Simulation summary

Compound & Symmetry & System & Theory & Remark & Result \\
\hline
Mn2Pt2Ni7 & C2/m & - & r2SCAN meta-GGA & - & average distance from Mn to its 12 nearest neighbors 2.574 Å \\
Y3Sc5N8 & Pm & V(N)^0 defect (site 1 of 8), 32-atom cell, from the pure elements & HSE06 hybrid DFT & doubtful: it includes the strain energy of another functional's geometry & formation energy E_f 3.61 eV \\
ordered Mg0.4Cd0.1Hg0.5Te & C2 & - & GGA-PBEsol & - & mixing enthalpy with respect to I-4m2 Mg2Cd3Te5 and I-4m2 Mg2Hg3Te5 1.048 meV atom⁻¹ \\
CsAlCl4 & Pnma & Te substituting for Cl (site 1 of 3), 1 in 32 & r2SCAN+D3(BJ)-ATM & - & total spin moment ms of the cell 1 μ_B; highest spin moment of any atom 0.452 μ_B \\